formula	symmetry	system	method	result
NiSi2	Fm-3m	interstitial H	PBE	H binding energy (one added atom) -1.55 eV; change in cell volume induced by one extra hydrogen atom 4.0 Å³; M_tot(host cell + one H atom) − M_tot(host cell) 0.00 Bohr magnetons
orthorhombic AcInGe(103) surface	Imma, no. 74	-	r2SCAN	surface energy γ 0.72 J/m²
AgAuS2	C2/m	neutral Ag vacancy, Ag-rich	r2SCAN	defect formation enthalpy ΔHf 1.07 eV
rhombohedral Tl3TaTeS3	R3m, no. 160	-	r²SCAN+rVV10	heat of formation -0.68 eV/atom